Calculated properties

Within DFT (PBE), a two-dimensional crystal of GeSb2SeTe3 (+1% uniaxial strain along a shortest lattice vector) (remark: doubtful) is found to have an IP of 4.94 eV.